Hf3Ir2In3 (space group P-62m) was studied in DFT-r2SCAN, where its quadrupole coupling size (Ir) equals 420 MHz and its highest NQR line (Ir) equals 210 MHz.

Within HSE06 + SOC, Bi4SnTe7 (space group P-3m1) is found to have a undoped conductivity over relaxation time (c, 300 K) of 0.29 ×10¹⁸ per Ω m s, a undoped conductivity over relaxation time (c, 600 K) of 0.98 ×10¹⁸ per Ω m s and a undoped conductivity over relaxation time (c, 900 K) of 1.7 ×10¹⁸ per Ω m s.

Within DFT-r2SCAN, Y3FeGa3Sn2 (space group P-62m) is found to have a Curie Weiss temperature of -751 K.

Within r2SCAN + SOC, holes in C14 HfAl2 (space group P63/mmc) (remark: The undoped crystal's own electrons and holes change the coefficient by 10 μV/K or more up to 10²¹ per cm³ at 300 K, up to 10²¹ at 600 K and up to 10²¹ at 900 K, and the second set's often at heavier doping and lower temperature too. Those values, of which some even have their sign reversed, hang on the overlap, and on giving electrons and holes the same relaxation time. HSE06 gives these bands no gap) is found to have a Seebeck coefficient at 900 K (doping 1e+19 per cm³) of -8 μV/K.

HfAgAu (space group I4mm) was studied in DFT-r2SCAN, where its field gradient Vzz (Hf) equals 3.70 ×10²¹ V/m², its quadrupole coupling size (Hf) equals 301 MHz, its highest NQR line (Hf) equals 64.5 MHz and its field gradient Vzz (Ag) equals 0.54 ×10²¹ V/m².

Within DFT-r2SCAN, Cu2AuZn3 (space group Cmmm) is found to have a field gradient Vzz (Au) of 9.13 ×10²¹ V/m² and a field gradient's asymmetry (Au) of 0.10.

Within r2SCAN with HSE06 band edges, H_i in ordered Mg0.125Zn0.875O (space group P3m1) (under the most favorable growth conditions for the defect) is found to have a formation energy with Fermi level in mid gap of 0.41 eV.

Within DFT-r2SCAN, ordered Ba0.5Sr0.5Au2 (space group P6/mmm) is found to have a field gradient Vzz (Au) of 26.1 ×10²¹ V/m², a field gradient's asymmetry (Au) of 0.00, a quadrupole coupling size (Au) of 345 MHz and a highest NQR line (Au) of 172 MHz.